LiAg2NbSe4 (space group P-42m, no. 111) by r2SCAN+rVV10 shifted to the HSE06 gap => RI (long-wavelength limit) 2.37, high-frequency dielectric constant 5.62, index of refraction at 589 nm 2.60, birefringence in the long-wavelength limit 0.071, Δn at 589 nm 0.056, direct absorption onset at α = 1 μm⁻¹ 2.52 eV
ScZrZn6 (space group P-6m2, no. 187) by r2SCAN meta-GGA => unscreened Drude plasma frequency ħω_p 3.99 eV, smallest principal value of unscreened ħω_p 3.89 eV, lowest plasmon excitation energy 14.46 eV, −ε′/ε″ (633 nm) 0.16, fraction of incident sunlight absorbed by an opaque specimen 39 %, T_vis of a 10 nm film 30 %
Zr4AuN2 (space group Cmcm, no. 63) by r2SCAN meta-GGA => N-site V_zz 0.29 ×10²¹ V/m², EFG asymmetry parameter η at the N site 0.49, size of the N NMR quadrupolar coupling C_Q 0.143 MHz, highest nuclear quadrupole resonance frequency of nitrogen 0.125 MHz
NpO2Cl2 (space group Pnma, no. 62) by r2SCAN meta-GGA => E_form -2.4 eV/atom